Calculated properties

Compound	Space group	Theory	Result
CdZn2TeSe2	Cc	a photovoltaic cell's simulation (drift-diffusion, with HSE06's gap and AMSET on r2SCAN's bands)	cell efficiency under the lamp 29.1 %; fill factor under the lamp 78 %; short-circuit current per watt under the lamp 438 mA/W; open-circuit voltage under the lamp 0.85 V
orthorhombic Ni3InP5	Pmn21, No. 31	PET-MAD, harmonic, on a structure that the potential relaxed and DFT didn't	lowest optical phonon at Γ (negative if imaginary) by a learned potential 6 cm⁻¹; highest phonon at Γ without the LO shift by a learned potential 454 cm⁻¹; lowest phonon among the waves that double the cell (negative if imaginary) by a learned potential -4 cm⁻¹; top of the phonon spectrum by a learned potential 461 cm⁻¹
orthorhombic PbAu2O5	Pmn21, No. 31	r2SCAN+rVV10	density 10.59 g/cm³; energy above competing phases 55 meV/atom; cohesive energy 3.62 eV/atom
hexagonal Zr7B3	P-6m2, No. 187	r2SCAN	volume 17 Å³ per atom